Calculated properties

HSE06 hybrid DFT gives NiAs-type BaO in P63/mmc (-2.4% uniaxial strain along [1-100]) a computed minimum vertical band gap of 3.828 eV, an energy difference ΔE with respect to the unstrained lattice of 2.874 meV atom⁻¹ and a σ_uniaxial (tensile > 0) of -1.853 GPa. Experiment gives unstrained BaO (NaCl type, Fm-3m) a smallest direct gap of 3.98 eV (single crystal, 2 K, direct gap at X point). DFT (PBEsol) predicts that In2PbCl6 in R3 has a computed minimum vertical band gap of 2.969 eV.